First-principles data

[DFT-r2SCAN] NbCuGa (#38): volume = 14.4 Å^3/atom
[DFT-r2SCAN] MnPt2Zn2 (#65): D(E_F) with spin-orbit interaction = 0.31 per eV per atom, cohesive energy E_c including the spin-orbit interaction = 3.80 eV/atom
[r²SCAN with spin–orbit coupling] BaSc2(P2O7)2 (#2): spin-orbit-induced spin splitting in the valence band = 0.00 meV, α (VB spin splitting) = 0.00 eV Å, conduction-electron spin splitting = 0.00 meV, CB spin-splitting coefficient α = 0.00 eV Å
[r²SCAN+rVV10] C22H24O8 (P-1): average electron effective mass = 5.60 m₀
[r²SCAN+rVV10] SnTcBr6 (#12): net spin moment = 0.00 μB per atom
[DFT-r2SCAN] Ca2Ir2ZnGa3 (#8): electric field gradient (EFG) V_zz at zinc nuclei = 6.98 ×10²¹ V/m², asymmetry parameter η of the Zn EFG tensor = 0.24, Zn quadrupolar coupling magnitude = 20.6 MHz, max. NQR freq. (Zn) = 6.11 MHz
[DFT-HSE06] CaV4O8 (C2/m): magnitude of the largest V magnetic moment within atomic spheres = 1.47 μB
[r²SCAN+U] Sr2CoPdO6 (#2): d_NN(Co–O) = 1.85 Å, d_NN(Pd–O) = 1.95 Å, d_NN(Sr–O) = 2.43 Å
[DFT-HSE06] K2BaThO4 (#10): calculated smallest direct band-gap energy E_g,dir = 4.45 eV, calculated band gap in the presence of spin-orbit coupling = 4.31 eV, calculated smallest direct gap including spin–orbit coupling (SOC) = 4.31 eV
[DFT-r2SCAN] Ti2Cu2Zn (#139): electric field gradient (EFG) V_zz at titanium nuclei = 1.25 ×10²¹ V/m², asymmetry parameter η of the Ti EFG tensor = 0.00, Ti quadrupolar coupling magnitude = 7.48 MHz, max. NQR freq. (Ti) = 1.60 MHz, electric field gradient (EFG) V_zz at copper nuclei = -2.60 ×10²¹ V/m², asymmetry parameter η of the Cu EFG tensor = 0.00
[DFT-r2SCAN] Mg2Au3 (#139): absorption cross section per unit volume of a small sphere in water from 400 to 700 nm = 19 μm²/μm³, absorption cross section per unit volume of a small sphere in water from 700 to 1350 nm = 2.4 μm²/μm³
[DFT-r2SCAN] Cr6GaAs (R-3): largest local spin moment inside an integration sphere = 2.98 μB